Calculated properties

According to DFT-r2SCAN, YAsS3 (Ama2) (remark: signs depend on the cell's orientation) has a frequency-doubling coefficient d33 of -10.4 pm/V, a frequency-doubling coefficient d32 of -9.71 pm/V and a frequency-doubling coefficient d31 of -6.13 pm/V.